Simulation summary

DFT (r2SCAN) run on Ag replacing Al at the (101)[010] STGB in θ-CuAl2, most favorable segregation site, 1 solute per 0.92 nm² (remark: a lower structure of the clean boundary exists) finished: shortest Ag–Cu interatomic distance involving the solute = 2.61 angstrom, shortest Ag–Al interatomic distance involving the solute = 2.82 angstrom, Bader charge of solute Ag = -0.54 e, site volume of the Ag solute from Voronoi tessellation = 17.7 Å³
DFT (r2SCAN) run on amorphous InGaZnO4 of low density (5.24 g/cm³), Zn atom (bonded to 4 O at 1.91 to 2.18 Å), defect-free, quenched sample 3 (remark: such values missed their lab check; a learned potential made the glass) finished: electric quadrupole interaction constant C_Q(⁶⁷Zn) = 27.3 MHz, asymmetry parameter of the nuclear quadrupole interaction = 0.83
optB88-vdW//rev-vdW-DF2 run on the reaction SiHBr2* → SiBr2* + H* on Si-terminated C49-TiSi2(021) (axes a < c < b) (remark: not checked against measurements) finished: reaction energy at infinite separation of the adsorbed species = -0.20 eV
ωB97X-D3(BJ) run on gaseous SeCl2, name: selenium dichloride finished: harmonic frequency ω_1 (of 3 modes, lowest first) = 168 cm⁻¹, harmonic frequency ω_2 (of 3 modes, lowest first) = 433 cm⁻¹, harmonic frequency ω_3 (of 3 modes, lowest first) = 452 cm⁻¹
HSE06 at r²SCAN's lattice run on 4H-silicon carbide (space group #186), complex formed by an interstitial hydrogen atom and a magnesium atom occupying a silicon lattice site (H_i–Mg_Si), 4H polytype, charge -1, Cs symmetry, local vibrational mode: the highest of 3, mainly a stretch of C-H (remark: rough, as the stretch pulls hard on its neighbours) finished: harm. freq. = 3139 cm⁻¹
LAK on r²SCAN geometries run on amorphous In-Ga mixed oxide with a molar In-to-Ga ratio of 2:1, In atom (bonded to 5 O; 3.60 Å from the defect) at an O vacancy (charge 0; the missing O was bonded to 1 In and 2 Ga; nearest metals Ga at 2.0 Å, In at 2.1 Å, Ga at 2.3 Å, In at 2.4 Å and In at 3.2 Å) (remark: such values missed their lab check, which had only other elements; a learned potential made the glass) finished: ¹¹⁵In quadrupolar coupling constant C_Q = 164 MHz
r²SCAN + Boltzmann transport with electron-phonon scattering run on YPb3 (space group #221) (remark: this method missed its lab check on Hall coefficients for a constant mean free path; may not be converged) finished: normal Hall coefficient at 295 K (low field, negative for n-type conduction) = 0.263 ×10⁻¹⁰ m³/C, lattice-scattering-limited Hall mobility at 295 K = 0.94 cm²/(V s)
PBE0-D3(BJ) run on gas-phase reaction CaCp2 → CaCp + Cp finished: reactant Ca-C distance to the leaving group = 2.615 angstrom, cumulative Wiberg-Mayer bond order of the leaving ligand to the remaining fragment = 0.38, Bader fragment charge of the leaving ligand before dissociation = -0.76 e, electronic bond dissociation energy without fragment relaxation = 412 kJ/mol
harmonic transition-state theory on r²SCAN+rVV10//rev-vdW-DF2 run on the reaction cyclo[CH(O)CHCHCHCHCH]* → CHCHCHCHCHCHO* on Rh(111) (remark: the same calculation in rev-vdW-DF2 missed its lab check on barriers; the slab's lower magnetic state isn't used) finished: log10 of the forward rate constant in s⁻¹ at 200 °C = 4.2, log10 of the forward rate constant in s⁻¹ at 300 °C = 5.9, log10 of the forward rate constant in s⁻¹ at 400 °C = 7.0, log10 kb(300 °C) in s⁻¹, backward reaction = 3.2
RPBE//rev-vdW-DF2 run on Al(CH3CH(CH2)CH3)(CH3) on the Al-terminated γ-TiAl(110) surface (remark: the same calculation in rev-vdW-DF2 missed its lab check; some starts fell apart, so it may be short-lived) finished: ΔEf (vs. Al(s), CH4(g), H2(g)) = 3.53 eV
HISS run on hydrogen interstitial close to the amorphous ZrO2/amorphous SiO2 interface, host a-SiO2, depth from interface 1: 0.8 Å, bonded neighbors: 1 O at q = +1, 1 Zr at q = -1 (remark: one site in one model; a metastable level in HSE06; includes a wider rearrangement of the stack; the H stays a proton, with its electrons on the stack's own atoms; not converged with the cell's size; the same calculation in HSE06 missed its lab check) finished: Et − Ev (0/-1), a-ZrO2 = 3.11 eV
r²SCAN+rVV10 run on a 2-atom Cu cluster on hydroxylated α-Al2O3(0001), with 15.3 bridging OH per nm², lowest heaped or upright form finished: minimum Cu–Cu distance within the cluster = 2.20 angstrom, distance to the nearest surface O atom = 1.92 angstrom, Σq_Bader over the cluster atoms = -0.04 e, net Hirshfeld spin moment of the cluster = 0.0 Bohr magnetons, cluster/support interaction energy with the isolated cluster kept at its adsorbed geometry (positive for attraction) = 1.63 eV
r²SCAN-D4//ωB97X-D3(BJ) run on gas-phase dissociative electron attachment e⁻ + PHMe2 → PHMe + CH3⁻ (remark: not checked against measurements) finished: thermodynamic energy threshold E_thr at 0 K = 2.92 eV
DFT (r2SCAN) run on amorphous Ga-Zn mixed oxide with a molar Ga-to-Zn ratio of 5:1, Zn atom (neighbours O at 1.92, 1.92, 2.01 and 2.14 Å; H at 1.86 Å; nearest metal Ga at 2.88 Å; 1.86 Å from the defect) at interstitial H (charge 0; as H on metal; nearest metals Zn at 1.9 Å, Ga at 1.9 Å, Ga at 2.2 Å, Ga at 2.9 Å and Zn at 2.9 Å) (remark: a learned potential made the glass; the isotropic part lacks core polarization; this form is never the stable one in HSE06) finished: isotropic HFCC of ⁶⁷Zn = -23.2 MHz, principal ⁶⁷Zn HFCC (smallest in magnitude) = -12.6 MHz, principal value of A(⁶⁷Zn) with the second-largest magnitude = -26.4 MHz, ⁶⁷Zn hyperfine tensor eigenvalue of greatest magnitude = -30.5 MHz
DFT (r2SCAN) run on C (space group Fd-3m), Cu on C's site, net spin 2 μB at charge +1 and 3 μB at charge 0 (remark: the spin is unsure; the carrier changes its orbital on the way; such barriers missed their lab check, and real ones can be far lower) finished: Marcus barrier for hole capture in charge state 0 = 0.29 eV
DFT (r2SCAN) run on amorphous In-Ga mixed oxide with a molar In-to-Ga ratio of 3:1, O atom (bonded to 2 In and 1 Ga; 3.92 Å from the defect) at an O vacancy (charge +2; the missing O was bonded to 3 In; nearest metals In at 2.3 Å, In at 2.4 Å, In at 2.5 Å, In at 2.8 Å and Ga at 3.7 Å) (remark: such values missed their lab check; a learned potential made the glass) finished: ¹⁷O NMR quadrupolar coupling parameter C_Q = -4.10 MHz, asymmetry parameter of the nuclear quadrupole interaction = 0.75
PBE0-D3(BJ)//ωB97X-D3(BJ) run on gas-phase dissociative ionization e⁻ + Mo(CO)4(NMe3) → Mo(CO)4 + NMe3⁺ + 2 e⁻ (remark: not checked against measurements) finished: thermodynamic energy threshold E_thr at 0 K = 8.97 eV
r²SCAN + Landauer transport run on B20 CoSi(001) / 7 atomic planes of Ta-terminated rock-salt TaN(111) / B20 CoSi(001) junction, bottom/middle/top, surface cell ratio 5:12:5, ε_max = 2.7%, in-plane rotation of close-packed rows between adjacent crystals 7° (lower interface), 7° (upper interface) (remark: this method missed its lab check on sharp joins of pure metals; an idealized interface; may not be converged; sensitive to the cell, as the crystal has few channels) finished: resistance–area product (RA) = 52.2 fΩ m², average electron reflection coefficient = 78.3 %, conductance per area from the Landauer formula = 0.01500 ×10¹⁵ S/m²
r²SCAN+rVV10 run on monoclinic (P21/c) Hf0.5Zr0.5O2 with Al on 6.25% of the cation sites, compensating vacancies on 1.56% of the O sites and uncompensated vacancies on 1.56% of the O sites, stress-free, one quasi-random Hf15Zr15Al2O62 cell finished: effective coordination number of O = 3.3, average first-shell bond length of O = 2.113 angstrom
r²SCAN+rVV10 run on β-Si3N4(0001) covered with NH2 (6.0 nm⁻²) and NH (6.0 nm⁻²), loss peak (mostly the antisymmetric N-H stretch of weakly hydrogen-bonded NH2 bonded to Si) in the infrared difference spectrum (after less before, reacting groups only, field normal to the surface, 20 cm-1 line width) of the step N-H* + SiMe3(NMe2) → N-SiMe2(NMe2)* + CH4, in-plane cell area of 1.5 nm² (remark: not checked against measurements; the product may have lower forms) finished: IR int. loss (normalized per cell, height-matched single line) = 10 km/mol
r²SCAN with HSE06 band edges run on zinc-blende cadmium(II) sulfide, phosphorus atom occupying a sulfur lattice site (PS), best-case growth conditions for incorporation, μ_P = -0.27 eV and μ_S = -1.54 eV with the elemental standard states as zero (remark: the defect may not keep this charge in a larger cell; an unsure finite-size correction; not checked against measurements) finished: ΔEf(q = +3) with the Fermi energy at the VBM = 0.78 eV
rev-vdW-DF2 run on a single Ru adatom on Si(100)-(2×1), with one Cl on each dimer atom, including any reaction with the surface (remark: the same calculation in r2SCAN+rVV10 missed its lab check; an atom lies within the surface; it reacts with the surface, and a lower structure may well be missing) finished: adsorption energy relative to the isolated gas-phase atom (positive = exothermic) = 4.86 eV
PBE0-D3(BJ) run on gas-phase reaction BCl(NH2)2 → B(NH2)2 + Cl (remark: not checked against measurements) finished: DH_298 (bond dissociation enthalpy) = 509.2 kJ/mol, reaction entropy at 298 K and 1 bar = 138 J/(mol K)
ωB97M-V//ωB97X-D3(BJ) run on gaseous FeCpEt(CO), name: carbonyl(cyclopentadienyl)(ethyl)iron (remark: a ground state's spin is unsure) finished: ΔE for cation relaxation from the neutral equilibrium structure = -0.22 eV